Relaxed structures from a DFT study of interstitial Au in MgZnSe2 (P-4m2)

They can include metastable forms and reference structures, such as a clean host or a free molecule. Learned potentials proposed many of the starting structures, and made any amorphous part.

A periodic cell (AuMg12Se24Zn12, charge -2, net moment 1 μB), relaxed in HSE06:
49
Lattice="-4.0806 -8.1612 -5.8158 4.0806 -8.1612 5.8158 -8.1612 4.0806 5.8158" pbc="T T T"
Zn -6.461 -6.123 -2.792
Se -2.047 -8.101 -1.557
Se -2.029 -4.135 -1.623
Se -2.04 -12.232 -1.521
Se -6.216 -4.043 -1.478
Se -6.155 -8.181 -1.424
Mg -4.06 -4.06 -0.11
Mg -4.054 -8.156 0.019
Mg -0.033 -4.069 -0.033
Mg -8.31 -3.912 -0.008
Mg -4.044 -12.258 0.065
Mg -8.119 -8.149 0.182
Se -0.049 -10.199 1.476
Se -0.004 -6.112 1.509
Se -8.161 -5.977 1.483
Se -4.029 -6.045 1.456
Se -3.844 -2.067 1.485
Se 0.078 -2.026 1.512
Se -0.464 -14.263 1.609
Se -4.151 -10.196 1.558
Se -7.678 -1.995 1.631
Zn -10.156 -2.064 2.605
Zn -6.098 -5.806 2.798
Zn -2.077 -10.217 2.869
Zn 1.993 -10.226 2.867
Zn -10.144 -6.09 2.93
Zn -2.033 -6.109 2.913
Zn 2.042 -6.125 2.912
Zn -1.89 -2.022 2.948
Zn -5.75 -2.02 3.018
Zn -6.107 -10.227 3.219
Se -6.169 -7.776 4.129
Se -6.196 -12.651 4.173
Se -2.063 -8.169 4.259
Se 2.045 -8.191 4.262
Se -1.994 -4.077 4.332
Se -6.003 -3.99 4.409
Se -6.036 -0.078 4.444
Mg -4.191 -8.32 5.719
Mg -8.129 -12.167 5.827
Au -6.161 -10.207 5.841
Mg -8.108 -8.22 5.802
Mg 0.002 -8.212 5.764
Mg -8.16 -4.065 5.768
Mg -3.988 -4.101 5.933
Se -4.196 -6.262 7.236
Se -0.191 -6.212 7.286
Se -4.019 -2.061 7.455
Zn -2.223 -6.448 8.631

A periodic cell (AuMg12Se24Zn12, charge +2, net moment 1 μB), relaxed in HSE06 with forces of up to 0.17 eV/Å left:
49
Lattice="-4.0806 -8.1612 -5.8158 4.0806 -8.1612 5.8158 -8.1612 4.0806 5.8158" pbc="T T T"
Zn -6.146 -6.121 -2.983
Zn -2.152 -10.24 -2.907
Zn -2.182 -6.102 -2.883
Se -2.031 -12.26 -1.572
Se -6.078 -8.153 -1.596
Se -2.017 -8.177 -1.576
Se -6.147 -4.108 -1.578
Se -2.088 -4.085 -1.536
Mg -8.24 -4.098 -0.222
Mg -4.063 -8.197 -0.062
Mg -0.049 -12.257 -0.019
Mg -4.147 -4.085 -0.045
Mg -0.074 -4.092 -0.017
Mg -0.155 -8.187 0.156
Se -8.238 -6.117 1.438
Se -8.267 -2.061 1.437
Se -0.034 -14.299 1.465
Se -0.025 -10.27 1.523
Se -4.093 -10.216 1.467
Se -4.039 -6.144 1.454
Se -0.012 -6.093 1.508
Se -4.055 -2.03 1.455
Se -0.025 -2.046 1.461
Zn -6.078 -1.605 2.643
Zn -6.064 -6.53 2.656
Au -7.204 -4.062 2.658
Zn -6.115 -10.225 2.832
Zn -2.072 -10.245 2.861
Zn 2.008 -10.221 2.891
Zn -2.022 -6.133 2.9
Zn -2.021 -2.036 2.876
Se -6.221 -12.243 4.201
Se -1.996 -8.194 4.22
Se 2.046 -8.171 4.218
Se -1.999 -4.08 4.236
Se -6.137 -8.237 4.305
Se -6.153 0.067 4.317
Se -6.036 -4.165 4.722
Mg -4.01 -8.108 5.672
Mg 0.036 -8.147 5.739
Mg -4.016 -0.069 5.673
Mg 4.031 -8.17 5.778
Mg 0.03 -4.098 5.769
Mg -3.758 -4.102 5.999
Se -4.098 -6.211 7.325
Se -0.024 -6.135 7.283
Se -4.092 -1.984 7.306
Zn -2.039 -6.104 8.663
Zn -6.139 -2.049 8.695

A periodic cell (AuMg12Se24Zn12, charge +3), relaxed in DD-RSH-CAM:
49
Lattice="-4.0806 -8.1612 -5.8158 4.0806 -8.1612 5.8158 -8.1612 4.0806 5.8158" pbc="T T T"
Se -3.869 -6.342 -4.239
Zn -6.156 -6.257 -2.89
Zn -2 -10.289 -2.404
Zn -1.986 -6.005 -2.445
Se -5.914 -4.137 -1.669
Se -6.186 -8.133 -1.375
Se -1.975 -3.905 -1.357
Se -2 -12.4 -1.345
Se -2.043 -8.132 -1.19
Mg -8.033 -4.102 -0.419
Mg -4.066 -4.063 0.067
Mg -4.184 -8.161 0.17
Mg 0.07 -8.118 0.202
Se -4.086 -10.254 1.522
Se 0.02 -10.283 1.488
Se -8.374 -5.93 1.506
Au -10.198 -4.089 1.499
Se -8.372 -2.231 1.474
Se -4.12 -2.012 1.519
Se -4.174 -6.076 1.557
Se -0.069 -6.003 1.566
Se 0.198 -1.835 1.63
Zn -6.175 -10.186 2.783
Zn -2.022 -10.19 2.845
Zn -2.123 -6.12 2.946
Zn 2.002 -6.113 2.86
Zn -6.124 -2.135 2.931
Zn -6.152 -6.008 2.976
Zn -2.173 -1.945 3.022
Se -6.157 -12.276 4.129
Se -6.218 -8.156 4.171
Se 1.883 -8.179 4.19
Se -6.212 -0.016 4.18
Se -2.122 -8.207 4.294
Se -2.012 -4.039 4.269
Se -6.174 -4.055 4.388
Mg -4.218 -8.181 5.686
Mg -0.089 -8.184 5.778
Mg -4.055 -4.061 5.782
Mg -0.04 -4.108 5.849
Mg -4.264 0.016 5.762
Mg -8.051 -8.242 5.852
Mg -8.046 0.078 5.876
Se -4.091 -6.176 7.216
Se 0.055 -6.173 7.285
Se -4.154 -1.997 7.269
Zn -2.041 -6.178 8.567
Zn -6.094 -6.128 8.631
Mg -4.218 -4.114 11.301

A periodic cell (AuMg12Se24Zn12, charge +2, net moment 1 μB), relaxed in DD-RSH-CAM with forces of up to 0.15 eV/Å left:
49
Lattice="-4.0806 -8.1612 -5.8158 4.0806 -8.1612 5.8158 -8.1612 4.0806 5.8158" pbc="T T T"
Zn -6.146 -6.121 -2.979
Zn -2.145 -10.252 -2.913
Zn -2.171 -6.092 -2.892
Se -2.032 -12.264 -1.556
Se -6.075 -8.153 -1.579
Se -2.002 -8.177 -1.573
Se -6.146 -4.107 -1.563
Se -2.085 -4.081 -1.521
Mg -8.234 -4.098 -0.213
Mg -4.051 -8.196 -0.07
Mg -0.047 -12.261 -0.02
Mg -4.144 -4.083 -0.047
Mg -0.071 -4.087 -0.017
Mg -0.159 -8.186 0.169
Se -8.237 -6.132 1.415
Se -4.036 -6.144 1.436
Se -8.262 -2.051 1.418
Se -4.055 -2.032 1.444
Se -0.023 -2.043 1.449
Se -0.032 -14.299 1.455
Se -0.024 -10.274 1.51
Se -4.092 -10.211 1.453
Se -0.013 -6.088 1.496
Zn -6.078 -6.546 2.622
Zn -6.092 -1.597 2.619
Au -7.261 -4.069 2.681
Zn -6.112 -10.223 2.841
Zn -2.073 -10.244 2.865
Zn 2.011 -10.22 2.89
Zn -2.025 -6.13 2.901
Zn -2.022 -2.034 2.876
Se -6.214 -12.243 4.223
Se -1.997 -8.192 4.235
Se 2.046 -8.171 4.232
Se -6.135 -8.224 4.318
Se -1.997 -4.078 4.251
Se -6.15 0.054 4.332
Se -6.044 -4.152 4.728
Mg -4.012 -8.106 5.676
Mg 0.036 -8.148 5.741
Mg -4.015 -0.078 5.676
Mg 4.03 -8.168 5.778
Mg 0.029 -4.098 5.773
Mg -3.763 -4.105 5.995
Se -4.093 -6.207 7.315
Se -0.025 -6.136 7.273
Se -4.087 -1.992 7.295
Zn -2.037 -6.108 8.674
Zn -6.136 -2.05 8.693

A periodic cell (AuMg12Se24Zn12, charge +1), relaxed in DD-RSH-CAM with forces of up to 0.25 eV/Å left:
49
Lattice="-4.0806 -8.1612 -5.8158 4.0806 -8.1612 5.8158 -8.1612 4.0806 5.8158" pbc="T T T"
Zn -6.253 -6.175 -2.956
Zn -2.655 -5.657 -2.873
Se -6.05 -4.144 -1.602
Se -2.066 -12.362 -1.548
Se -6.103 -8.182 -1.543
Se -2.068 -3.941 -1.395
Se -2.056 -8.495 -1.336
Mg -8.085 -4.163 -0.13
Mg -4.171 -8.139 0.058
Mg -4.152 -4.033 0.064
Se -7.702 -2.026 1.2
Se -0.202 -14.312 1.344
Se 0.022 -10.296 1.517
Se -4.078 -10.22 1.481
Se 0.031 -6.193 1.47
Se -8.113 -6.142 1.475
Se -4.045 -6.1 1.5
Se 0.07 -2.11 1.458
Se -3.916 -2.001 1.502
Zn -10.168 -6.316 2.847
Zn -6.108 -10.231 2.876
Zn -2.046 -10.222 2.877
Zn -6.079 -6.138 2.887
Zn -1.985 -6.14 2.88
Au -8.945 -3.203 2.857
Zn -1.912 -2.082 2.908
Zn -5.884 -2.018 2.924
Se -6.089 -12.258 4.282
Se -6.128 -8.182 4.268
Se -2.018 -8.178 4.258
Se 2.065 -8.168 4.313
Se -6.088 -4.093 4.284
Se -2.017 -4.114 4.285
Se -6.097 -0.006 4.294
Mg -8.191 -8.146 5.712
Mg -4.081 -8.056 5.712
Mg 0.005 -8.166 5.779
Mg -4.041 -4.096 5.797
Mg 0 -4.095 5.794
Mg -8.103 -0.091 5.806
Mg -4.055 -0.029 5.785
Mg -8.11 3.98 5.764
Mg -8.084 -4.179 5.864
Se -4.104 -6.123 7.314
Se -0.082 -6.137 7.275
Se -4.052 -2.059 7.284
Zn -6.126 -6.063 8.707
Zn -2.072 -6.135 8.706
Zn -6.084 -2.12 8.671

A periodic cell (AuMg12Se24Zn12, net moment 1 μB), relaxed in DD-RSH-CAM:
49
Lattice="-4.0806 -8.1612 -5.8158 4.0806 -8.1612 5.8158 -8.1612 4.0806 5.8158" pbc="T T T"
Zn -2.029 -10.199 -2.892
Zn -6.316 -6.124 -2.767
Se -2.039 -12.244 -1.505
Se -6.143 -8.193 -1.452
Se -2.04 -8.15 -1.514
Se -2.033 -4.078 -1.536
Se -6.161 -4.043 -1.47
Mg -0.002 -16.31 0.005
Mg -4.067 -12.24 0.012
Mg 0 -12.243 0
Mg -4.07 -8.156 0.003
Mg -4.068 -4.064 -0.04
Mg -0.017 -4.083 -0.001
Mg -8.218 -4.021 0
Mg -8.145 -8.156 0.083
Se -4.092 -10.198 1.508
Se -0.013 -10.196 1.492
Se -8.178 -6.06 1.488
Se -4.037 -6.088 1.463
Se -0.002 -6.123 1.5
Se -4.007 -2.045 1.499
Se 0.031 -2.038 1.5
Se -0.197 -14.274 1.624
Se -7.967 -2.022 1.636
Zn -6.1 -5.937 2.781
Zn -6.127 -10.21 2.936
Zn -2.047 -10.2 2.888
Zn 2.026 -10.201 2.892
Zn -2.028 -6.114 2.916
Zn 2.028 -6.124 2.912
Zn -10.199 -2.039 2.873
Zn -1.986 -2.039 2.909
Zn -5.918 -2.038 3.039
Se -6.149 -12.421 4.182
Se -6.145 -7.992 4.174
Se -2.039 -8.166 4.295
Se 2.05 -8.171 4.294
Se -2.017 -4.076 4.317
Se -6.072 -4.076 4.37
Se -6.088 -0.008 4.382
Au -6.142 -10.197 5.831
Mg -4.105 -8.213 5.766
Mg 0.014 -8.189 5.785
Mg -8.163 -4.076 5.805
Mg -4.027 -4.103 5.853
Se -4.132 -6.187 7.271
Se -0.033 -6.157 7.283
Se -4.086 -2.06 7.348
Zn -2.091 -6.312 8.602

A periodic cell (AuMg12Se24Zn12, charge -1), relaxed in DD-RSH-CAM:
49
Lattice="-4.0806 -8.1612 -5.8158 4.0806 -8.1612 5.8158 -8.1612 4.0806 5.8158" pbc="T T T"
Zn -6.369 -6.12 -2.729
Se -2.032 -4.089 -1.565
Se -2.021 -12.243 -1.494
Se -2.04 -8.127 -1.528
Se -6.159 -8.201 -1.408
Se -6.211 -4.023 -1.436
Mg -4.072 -4.042 -0.074
Mg -4.047 -12.253 0.037
Mg -4.063 -8.156 0.011
Mg -0.023 -4.072 -0.011
Mg -8.316 -3.927 -0.01
Mg -8.146 -8.144 0.142
Se -4.018 -6.058 1.433
Se -4.111 -10.2 1.525
Se -0.019 -10.206 1.473
Se -0.004 -6.12 1.5
Se -8.193 -5.992 1.459
Se -3.958 -2.052 1.504
Se 0.049 -2.018 1.493
Se -0.306 -14.266 1.688
Se -7.856 -2.015 1.699
Zn -6.103 -5.878 2.744
Zn -10.189 -2.035 2.76
Zn -2.05 -10.213 2.88
Zn -10.171 -6.111 2.93
Zn -2.034 -6.121 2.921
Zn 2.031 -6.127 2.919
Zn -1.95 -2.028 2.923
Zn -6.131 -10.219 3.048
Zn -5.867 -2.033 3.069
Se -6.176 -12.535 4.11
Se -6.156 -7.886 4.091
Se -2.054 -8.178 4.297
Se 2.069 -8.179 4.297
Se -1.996 -4.079 4.327
Se -6.033 -4.069 4.398
Se -6.065 -0.015 4.422
Mg -4.178 -8.312 5.732
Mg -8.108 -12.168 5.824
Au -6.17 -10.19 5.821
Mg -8.1 -8.214 5.812
Mg 0.02 -8.208 5.771
Mg -8.155 -4.075 5.787
Mg -4.001 -4.12 5.885
Se -4.161 -6.256 7.219
Se -0.057 -6.191 7.269
Se -4.069 -2.07 7.379
Zn -2.133 -6.377 8.57
Zn -6.132 -6.122 8.689

A periodic cell (AuMg12Se24Zn12, charge -2, net moment 1 μB), relaxed in DD-RSH-CAM:
49
Lattice="-4.0806 -8.1612 -5.8158 4.0806 -8.1612 5.8158 -8.1612 4.0806 5.8158" pbc="T T T"
Zn -6.469 -6.121 -2.784
Se -2.027 -4.136 -1.608
Se -2.04 -12.231 -1.507
Se -2.047 -8.102 -1.537
Se -6.215 -4.04 -1.461
Se -6.155 -8.182 -1.41
Mg -4.06 -4.063 -0.112
Mg -4.056 -8.153 0.019
Mg -0.032 -4.071 -0.032
Mg -8.315 -3.906 -0.009
Mg -4.045 -12.259 0.063
Mg -8.116 -8.15 0.184
Se -4.027 -6.046 1.442
Se -4.148 -10.196 1.537
Se -0.049 -10.199 1.462
Se -0.005 -6.112 1.498
Se -8.164 -5.975 1.465
Se -3.84 -2.069 1.465
Se 0.078 -2.027 1.496
Se -0.47 -14.261 1.604
Se -7.675 -1.991 1.63
Zn -10.159 -2.068 2.613
Zn -6.1 -5.796 2.791
Zn -2.078 -10.219 2.87
Zn 1.994 -10.226 2.866
Zn -10.144 -6.088 2.929
Zn -2.035 -6.109 2.916
Zn 2.043 -6.125 2.914
Zn -1.89 -2.022 2.947
Zn -5.742 -2.018 3.023
Zn -6.1 -10.225 3.209
Se -6.173 -7.769 4.132
Se -6.199 -12.655 4.175
Se -2.063 -8.172 4.273
Se 2.048 -8.191 4.278
Se -1.995 -4.076 4.345
Se -6.003 -3.989 4.428
Se -6.035 -0.079 4.465
Mg -4.195 -8.325 5.715
Mg -8.125 -12.166 5.829
Au -6.16 -10.208 5.841
Mg -8.107 -8.221 5.802
Mg 0.002 -8.212 5.763
Mg -8.159 -4.064 5.77
Mg -3.987 -4.101 5.934
Se -4.199 -6.264 7.216
Se -0.192 -6.212 7.269
Se -4.017 -2.062 7.442
Zn -2.225 -6.458 8.626

A periodic cell (AuMg12Se24Zn12, net moment 1 μB), relaxed in DD-RSH-CAM:
49
Lattice="-4.0806 -8.1612 -5.8158 4.0806 -8.1612 5.8158 -8.1612 4.0806 5.8158" pbc="T T T"
Zn -6.277 -6.231 -2.987
Zn -2.583 -5.505 -2.941
Se -6.13 -4.198 -1.661
Se -2.073 -12.338 -1.568
Se -6.078 -8.189 -1.506
Se -1.997 -8.453 -1.408
Se -2.24 -3.807 -1.282
Mg -8.129 -4.224 -0.112
Mg -0.052 -4.131 -0.056
Mg -4.059 -8.161 0.011
Mg -4.341 -3.955 0.123
Se -7.281 -2.138 0.988
Se -0.253 -14.278 1.351
Se 0.027 -6.164 1.422
Se 0.005 -10.273 1.5
Se -4.106 -10.229 1.485
Se -8.089 -6.193 1.484
Se -4.063 -6.095 1.463
Se 0.109 -2.095 1.452
Se -3.857 -1.979 1.607
Zn -1.992 -6.11 2.826
Au -8.82 -2.912 2.774
Zn -6.119 -10.249 2.899
Zn -2.065 -10.242 2.869
Zn 1.988 -10.129 2.924
Zn -10.137 -6.259 2.859
Zn -6.057 -6.186 2.898
Zn -1.833 -2.073 2.94
Zn -5.857 -2.05 3.01
Se -2.018 -8.148 4.192
Se -6.139 -12.285 4.301
Se -6.107 -8.217 4.314
Se 2.03 -8.132 4.312
Se -6.046 -4.149 4.317
Se -1.998 -4.128 4.296
Se -6.124 -0.019 4.343
Mg -8.21 -8.143 5.718
Mg -4.028 -8.176 5.752
Mg -0.04 -8.221 5.785
Mg -8.101 -4.167 5.818
Mg -4.012 -4.17 5.831
Mg 0.019 -4.117 5.811
Mg -4.045 -0.072 5.799
Mg -8.161 4.026 5.798
Se -4.141 -6.209 7.34
Se -0.137 -6.176 7.273
Se -4.06 -2.11 7.297
Zn -2.108 -6.17 8.726
Zn -6.118 -2.096 8.662

A periodic cell (AuMg12Se24Zn12, charge -3), relaxed in DD-RSH-CAM:
49
Lattice="-4.0806 -8.1612 -5.8158 4.0806 -8.1612 5.8158 -8.1612 4.0806 5.8158" pbc="T T T"
Zn -6.551 -6.119 -2.824
Se -2.059 -12.211 -1.568
Se -2.001 -4.197 -1.62
Se -2.038 -8.14 -1.46
Se -6.199 -4.059 -1.499
Se -6.155 -8.156 -1.415
Mg -4.039 -4.074 -0.137
Mg -8.305 -3.845 -0.066
Mg 0.005 -16.243 0.038
Mg -4.072 -8.145 0.048
Mg -0.022 -4.058 -0.023
Mg -4.002 -12.318 0.075
Mg -8.079 -8.151 0.25
Se -0.715 -14.201 1.398
Se -8.159 -5.911 1.431
Se -4.139 -10.217 1.51
Se -0.053 -10.215 1.471
Se 0.016 -6.102 1.512
Se -4.06 -6.026 1.461
Se -3.764 -2.091 1.458
Se 0.073 -2.015 1.519
Se -7.487 -1.922 1.524
Zn -10.11 -2.215 2.579
Zn -6.147 -5.678 2.81
Zn 1.984 -10.272 2.869
Zn -2.089 -10.223 2.853
Zn -10.127 -6.052 2.904
Zn -2.035 -6.089 2.901
Zn -5.669 -1.968 3.018
Zn -1.862 -2.032 2.989
Zn -5.925 -10.2 3.367
Se -6.244 -7.63 4.131
Se -6.274 -12.741 4.222
Se -2.079 -8.161 4.222
Se 2.009 -8.227 4.266
Se -1.989 -4.087 4.376
Se -5.969 -3.9 4.463
Se -5.999 -0.089 4.52
Mg -4.254 -8.373 5.597
Mg -8.128 -8.194 5.748
Mg -0.044 -8.235 5.766
Mg -8.123 -4.072 5.806
Au -6.113 -10.268 5.915
Mg -3.967 -4.092 6.002
Se -4.252 -6.31 7.178
Se -0.322 -6.253 7.29
Se -3.92 -2.058 7.52
Zn -2.348 -6.515 8.66
Zn -6.068 -2.063 8.734

A periodic cell (AuMg12Se24Zn12, charge +1), relaxed in DD-RSH-CAM:
49
Lattice="-4.0806 -8.1612 -5.8158 4.0806 -8.1612 5.8158 -8.1612 4.0806 5.8158" pbc="T T T"
Zn -6.351 -6.143 -2.949
Au -3.291 -4.947 -2.945
Se -2.133 -12.214 -1.575
Se -6.103 -4.078 -1.576
Se -6.136 -8.126 -1.535
Se -2.006 -8.313 -1.41
Se -1.993 -3.772 -1.289
Mg -8.145 -4.119 -0.084
Mg -8.161 -8.145 -0.016
Mg -4.132 -8.094 0.002
Mg -4.142 -4.003 0.069
Se -0.426 -14.311 1.191
Se -7.939 -2.038 1.367
Se -4.117 -10.165 1.463
Se -0.031 -10.249 1.514
Se -0.028 -6.157 1.508
Se -8.155 -6.095 1.473
Se -4.088 -6.072 1.496
Se -4.035 -1.951 1.51
Se 0.002 -2.03 1.493
Zn -10.196 -6.16 2.835
Zn -6.151 -10.157 2.86
Zn -2.108 -10.161 2.876
Zn 2.008 -10.043 2.89
Zn -6.13 -6.086 2.886
Zn -2.062 -6.106 2.908
Zn -6 -1.995 2.937
Zn -2.014 -2.021 2.913
Zn -9.601 -2.489 2.95
Se -6.117 -12.195 4.267
Se -2.09 -8.152 4.29
Se -6.163 -8.13 4.27
Se 2.002 -8.067 4.293
Se -6.131 -4.054 4.284
Se -2.061 -4.06 4.275
Se -6.118 0.043 4.297
Mg -8.244 -8.098 5.673
Mg -4.14 -8.085 5.767
Mg -0.045 -8.114 5.778
Mg -0.046 -4.056 5.8
Mg -4.087 -4.046 5.78
Mg -8.091 -4.116 5.862
Mg -8.046 -0.038 5.899
Se -4.164 -6.085 7.302
Se -0.178 -6.094 7.286
Se -4.109 -2.019 7.291
Zn -2.152 -6.086 8.716
Zn -6.131 -1.997 8.685
Mg -4.074 -4.185 11.522
